Simulation summary

At the scalar-relativistic CCSD(T) level, an isolated pair of neutral Sc and Te atoms (lowest electronic state found, head-on collision, by centre-of-mass energy) (remark: not checked against measurements) shows a minimum internuclear distance at a collision energy of 1 eV of 1.960 Å, a minimum internuclear distance at a collision energy of 3 eV of 1.881 Å, a minimum internuclear distance at a collision energy of 10 eV of 1.704 Å, a minimum internuclear distance at a collision energy of 30 eV of 1.458 Å, a minimum internuclear distance at a collision energy of 100 eV of 1.149 Å and a minimum internuclear distance at a collision energy of 300 eV of 0.865 Å.
According to r2SCAN+rVV10, a 3-atom Al cluster on α-cristobalite SiO2(101) with 4.9 F per nm² (lowest flat-lying form) has a d_min(Al-Al) in the cluster of 2.50 Å, a closest contact with a surface F atom of 3.49 Å, a q_B(cluster) of 0.12 e, a Hirshfeld-partitioned net spin moment on the supported cluster of 0.9 Bohr magnetons and a cluster adhesion energy referenced to the unrelaxed gas-phase cluster in its supported shape (positive means bound) of 0.34 eV.
At the r2SCAN+rVV10 level, a Cl atom (in Cl2HSi; bonded to Si; one of 2 alike) of reacted SiHCl3 (split into Cl2HSi (on O) and Cl (on Mo)) on (110) surface of molybdenum with a 2×1 superstructure of oxygen in threefold hollows at half-monolayer coverage (surface coverage 0.89 nm⁻²) (remark: other products may be lower) shows an internuclear distance of the chlorine-silicon bond of 2.03 Å and a vertical offset Δz from the highest non-H atom of the pre-adsorption surface of 2.7 Å.
According to rev-vdW-DF2, a (211) slab of IrAl (Pm-3m, #221) (remark: not checked against measurements) has an E_vac − E_F of 4.8 eV.
According to ωB97M-V//r2SCAN+rVV10, the reaction Hf* + 4 F* + Hhfac(g) → Hf vacancy + HfF3(hfac)(g) + HF(g) at a top Hf atom (originally bonded to already come out onto the surface, 6.3 Å from its site, and has 6 F) on m-HfO2(-111) fluorinated to 18.3 F per nm² (for a reconstructed variant of the surface, lateral cell area 1.31 nm²) (remark: r2SCAN+rVV10 missed its lab check on which materials etch; the surface has many rebuilt forms, and lower ones may exist; the surface is metastable, as it has a lower form) has an overall reaction energy per removed atom of 2.77 eV.
According to scalar-relativistic r2SCAN, an isolated pair of neutral Be and Ba atoms (lowest electronic state found, spin-unrestricted) has a N↑ − N↓ at 2 Å separation of 2, a N↑ − N↓ at 2.2 Å separation of 2, a N↑ − N↓ at 2.4 Å separation of 2 and a N↑ − N↓ at 2.6 Å separation of 2.
At the HSE06 on r2SCAN geometries level, a Zn atom (bonded to 4 O at 1.87 to 2.13 Å) in amorphous form of InGaZnO4 (melt-quench model no. 8, without defects) (remark: such values missed their lab check; a learned potential made the glass) shows a nuclear quadrupole coupling constant C_Q of ⁶⁷Zn of 29.6 MHz.
At the harmonic transition-state theory on r2SCAN+rVV10//rev-vdW-DF2 level, the reaction TiH(NH)F* → TiHF* + NH* on N/Ti-terminated TiN(100) (remark: the same calculation in rev-vdW-DF2 missed its lab check on barriers; the saddle has no imaginary mode on a rigid slab) shows a log10 of the forward rate constant in s⁻¹ at 200 °C of -15.7, a log10 of the forward rate constant in s⁻¹ at 300 °C of -10.6, a log10 of the forward rate constant in s⁻¹ at 400 °C of -7.1 and a log10 of the reverse rate constant in s⁻¹ at 300 °C, per site at unit coverages of 7.5.
At the scalar-relativistic Hartree-Fock level, the B + Au system (two neutral atoms in free space) (lowest state found, referenced to the free atoms) (remark: not checked against measurements) shows an E_int at R = 1.1 Å of 26.32 eV, an E_int at R = 1.2 Å of 15.57 eV, an E_int at R = 1.3 Å of 8.920 eV, an E_int at R = 1.4 Å of 4.765 eV, an E_int at R = 1.5 Å of 2.175 eV and an E_int at R = 1.6 Å of 0.581 eV.
According to r2SCAN+rVV10, a full inhibitor layer of acetone (bound by acetone → C3H5O* + ½ H2) on clean W(110) (1.48 nm² supercell, coverage of 4.7 molecules/nm²) has a work function of 3.32 eV.
At the r2SCAN+rVV10 level, one N2 molecule in amorphous BN with sp² bonding (solute at rest in its lowest-energy site in one amorphous cell, centred 3.06 Å from the nearest atom of the solute-free host, minimum solute–host separation r(N–N) = 3.09 Å) (remark: the glass is a bond-switching model; for the intact gas, which may also react with the glass) shows a net Bader charge on the molecule of -0.04 e, a bond distance within the molecule of 1.114 Å, a Δr_max of the host atoms of 0.05 Å and a distortion energy of the glass matrix of 0.01 eV.
At the HSE06//r2SCAN+rVV10 level, the removal of one surface atom as ZrCl4(g) on initially bare monoclinic ZrO2(-111), after replacing 5.3 O per nm² by 2 Cl each (1.33 nm² cell) (remark: not checked against measurements; a rebuilt layer, which a real surface needn't reach; an upper bound) shows an E_rem, lowest value among the sites found, any ligands sourced from the surface of 0.55 eV.
At the r2SCAN meta-GGA level, the Σ5 (310)[001] symmetric tilt grain boundary in fluorite NiSi2 (remark: not checked against measurements) shows a grain boundary energy of 0.841 J m⁻² and a V_exc per unit area of 0.36 Å.
At the DD-r2SCAN level, a tungsten substitutional on hafnium (W_Hf) in HfZrO4 (Pc, #7) (spin magnetic moments of 1 and 0 μB in charge states -5 and -6, respectively) (remark: one charge is never the lowest (negative U); the same atoms are lower as another defect; a lower electronic state was found; an unsure charge correction; such values missed their lab check) shows an E_rel (q = -5, from the q = -6 geometry) of 1.07 eV, a Huang–Rhys factor in charge state -5, starting from the geometry of charge state -6 of 47, an effective vibrational quantum ħΩ at charge -5 along the generalized coordinate Q between charge states -5 and -6 of 18 meV, an E_rel (q = -6, from the q = -5 geometry) of 1.16 eV, a Huang–Rhys factor in charge state -6, starting from the geometry of charge state -5 of 36 and an effective vibrational quantum ħΩ at charge -6 along the generalized coordinate Q between charge states -5 and -6 of 26 meV.
At the transition-state theory on rev-vdW-DF2//r2SCAN+rVV10 level, the reaction Ru(tmm)(CO)3 → Ru(tmm)(CO)2* + CO* (Ru(tmm)(CO)3 = tricarbonyl(trimethylenemethane)ruthenium) at a full inhibitor layer of ethanethiol (bound by EtSH → C2H5S* + ½ H2; 6.3 per nm²), less one molecule per cell, on clean Ru(0001) (1.57 nm² surface unit cell, gas-phase pressure of 10 Pa) (remark: not checked against measurements; from a constrained structure, not a true saddle; the inhibitors move aside, over an unknown barrier; the top may be a constrained point on the way into the layer; with estimated vibrations) shows an Arrhenius activation energy of the surface reaction starting from the adsorbed state at 250 °C of 2.07 eV, a common logarithm of the forward reaction rate coefficient (per second, from the adsorbed state) at 250 °C of -7.1 and a log10 of forward reaction events per site per second at 250 °C, disregarding the reverse reaction of -17.9.
According to PBE0-D3(BJ)//ωB97X-D3(BJ), the dipolar dissociation (DD) channel e⁻ + Pd(OH)2 → [OH]⁻ + [Pd(OH)]⁺ + e⁻ (gas phase) (remark: not checked against measurements) has a thermochemical onset at 0 K of 9.79 eV.
At the r2SCAN+rVV10 level, the reaction Hf(NMe2)4 → Hf(NMe2)3* + NMe2* (Hf(NMe2)4 = tetrakis(dimethylamido)hafnium) at a full inhibitor layer of thiophene (bound by thiophene → C4H3S* + ½ H2; 4.7 per nm²), less one molecule per cell, on clean Cu(111) (1.48 nm² supercell) (remark: not checked against measurements; a surface atom is drawn up, over an unknown barrier; the inhibitors move aside, over an unknown barrier) shows a reaction energy from the separated reactants to the adsorbed products of 1.06 eV.
At the PBEsol + harmonic transition-state theory on rescaled r2SCAN geometries and vibrations level, diffusion of interstitial oxygen in Ni2Al3 (P-3m1, #164) (easiest diffusion direction, lying in (001)) (remark: not checked against measurements; a lower path may have been missed; reaching this path from the most stable site may cost more) shows a log10 of the diffusion coefficient in m²/s at 100 °C of -18.9, a log10 of the diffusion coefficient in m²/s at 400 °C of -13.8, a log10 of the diffusion coefficient in m²/s at 800 °C of -11.5, an Arrhenius activation energy E_a of diffusion at 400 °C of 0.84 eV and a log₁₀[D₀/(m² s⁻¹)] at 400 °C of -7.5.
At the r2SCAN + Landauer transport level, Zn at the Σ5 (210)[001] symmetric tilt grain boundary in fcc Rh (sitting substitutionally on Rh positions, solute excess counted as 3.1 solute atoms per nm²) (remark: this method missed its lab check on pure metals' clean boundaries; may not be converged) shows a Δγ_GB (specific resistance change from the clean GB) of 0.198 fΩ m², an area-normalized resistance of 0.507 fΩ m², an average reflection probability R of 54.4 % and a specific Landauer conductance (per unit area) of 1.073 ×10¹⁵ S/m².
According to ωB97M-V/C-PCM//B3LYP-D4, the splitting of Si(OH)F2-OSiH3 (model cluster for SiO2) at its Si–O bond by the HF2⁻ anion together with the NH4⁺ cation in aqueous medium (extra explicit H2O: 3, etchant: 1 mol/L, preassociated, mechanism: associative) (remark: this method missed its lab check) has a Δ‡G at 25 °C (greatest increase from the reactants or any preceding local minimum) of 42.0 kJ/mol and a decadic logarithm of the Eyring–Polanyi rate per bond in s⁻¹ at 25 °C with the pre-formed etchant complex at 1 mol dm⁻³ of 5.4.
According to RPBE//rev-vdW-DF2, the reaction Al(CH3CH(CH2)CH3)2(Me-amd)* → Al(CH3CH(CH2)CH3)(Me-amd)* + CH3CH(CH2)CH3* on Al-terminated θ-CuAl2(001) (Me-amd: N,N'-dimethylacetamidinate) (remark: this method puts whole depositions too far uphill) has a reaction energy at infinite separation of the adsorbed species of -0.27 eV.
At the CCSD(T)//ωB97X-D3(BJ) level, dissociative electron attachment to gas-phase PbS2 yielding S⁻ and PbS (remark: not checked against measurements) shows a thermochemical onset at 0 K of -0.33 eV.
According to rev-vdW-DF2, Ti(CH3NCH2)(N(CH3)2)2Cp adsorbed on Si-terminated TiSi(210) (axes b < c < a) (remark: some starts fell apart, so it may be short-lived) has a nearest-neighbour C_ads–Si_surf distance of 2.09 Å, a nearest-neighbour C_ads–Ti_surf distance of 2.53 Å, a nearest-neighbour N_ads–Ti_surf distance of 2.21 Å, a largest Ti-N bond length inside the adsorbate of 2.19 Å, a largest C-N bond length inside the adsorbate of 1.48 Å and a largest Ti-C bond length inside the adsorbate of 2.43 Å.
According to ωB97M-V//ωB97X-D3(BJ), the gas-phase dissociative electron attachment e⁻ + iPrCp → C5H4⁻ (SMILES [C]1C=CC=C1) + iPr (parent molecule: isopropylcyclopentadienyl radical) (remark: not checked against measurements) has a thermochemical onset at 0 K of 2.65 eV.